compound  case  functional  remark  equilibrium defect charge state across the full band gap of Si0.75Ge0.25 [e]
O vacancy close to the interface of a HfO2/SiO2 gate stack on Si0.75Ge0.25(001) biaxially strained to match Si  0.1 Å into the amorphous SiO2 from interface 1, the upper (001) face of Si0.75Ge0.25 against SiO2  HISS  one site in one model; shallow levels aren't counted  0.00